- Ga2Al3As5 (space group Cm), (11-20) surface, 8.0 Å film: PET-MAD-S 1.6 (machine-learned potential) surface energy γ 0.78 J/m^2
- (010)-oriented Hf2CN surface (space group Pmmn, No. 59), 9.2-Å-thick slab: SevenNet-0 (machine-learned potential) surface energy γ 1.38 J/m^2
- (001)-oriented Ni3Sn2Sb2 surface (space group C2/m, No. 12), 15.1-Å-thick slab: DFT (PBEsol) (remark: doubtful: it includes the strain energy of another functional's geometry) surface energy γ 0.85 J/m^2
- (001)-oriented marcasite iron ditelluride surface, 9.6-Å-thick slab: DFT (PBE) (remark: doubtful: it includes the strain energy of another functional's geometry) surface energy γ 1.21 J/m^2
- (11-20)-oriented MgZnSe2 surface (space group P3m1, No. 156), 6.1-Å-thick slab: SevenNet-l3i5 (machine-learned potential) surface energy γ 0.39 J/m^2
- Li2CaGeO4 (lithium calcium germanate) (space group I-42m, No. 121), (100) surface, 10.3-Å-thick slab: rigid-ion Morse (force field) surface energy γ 1.16 J/m^2
- rock-salt PbSe (space group Fm-3m), (001) surface, 9.3 Å film: DFT (PBE) (remark: doubtful: it includes the strain energy of another functional's geometry) surface energy γ 0.22 J/m^2
- (0001)-oriented Co3Si surface (space group P63/mmc, No. 194), 5.9-Å-thick slab: PET-MAD-S 1.6 (machine-learned potential) surface energy γ 2.41 J/m^2
- CrSb2 (space group Pnnm), (001) surface, 4.7 Å film: DFT (PBEsol) surface energy γ 0.86 J/m^2
- (10-10)-oriented Ta2WN3 surface (space group P-62m, No. 189), 4.5-Å-thick slab: PET-MAD-S 1.6 (machine-learned potential) surface energy γ 3.07 J/m^2
- (11-20)-oriented wurtzite aluminum monophosphide surface, 11.7-Å-thick slab: DFT-LDA (remark: doubtful: it includes the strain energy of another functional's geometry) surface energy γ 1.04 J/m^2
- (010)-oriented TaNbSb2 surface (space group Imm2, No. 44), 9.3-Å-thick slab: PET-OMat-S (machine-learned potential) surface energy γ 1.64 J/m^2